diffusion of the interstitial O along the coincidence interface of Si-terminated NiSi2(111) with Ti-terminated TiN(111), matched at 7:12 surface cells, rotated by 10.9°, TiN strained by -2.8% and -2.8% | DFT-PBEsol (remark: the same calculation in r2SCAN missed its lab check; an idealized interface) | point-defect segregation energy from bulk NiSi2 (negative if exothermic): -1.90 eV